{"compound": "ClIK₂Na₂O", "space_group": "I4mm", "method": "GGA-PBEsol", "remark": "doubtful: it relaxed to a cell whose proportions differ from the given one's by over 8%", "energy of mixing from K2Na2OI2 and K2Na2OCl2 in the I4/mmm structure [meV/atom]": 12.38}